r2SCAN with independent particles and HSE06's gap, where absorption reaches 1 per μm predicts that Ga2Te3 (gallium(III) telluride) (space group No. 9) (remark: by direct transitions alone, 0.52 eV above the indirect gap) has an optical absorption edge taken at α = 1 μm⁻¹ of 1.82 eV.

r²SCAN predicts that Fe13Ge3 (space group Pm-3m) has a mass per unit volume of 8.14 g/cc, a formation energy ΔEcp relative to the most competing phases of 31 meV atom⁻¹, an E_coh of 4.55 eV atom⁻¹ and an electronic density of states at the Fermi level N(EF) of 0.65 per eV per atom.

r²SCAN gives ordered HgSn0.5Si0.5P2 (space group No. 82) a magnetic moment per atom of 0.00 μ_B/atom.

PBEsol predicts that the (001) surface of Ag2SiS3 (space group P21/c) has an ionization potential (IP) of 5.51 eV.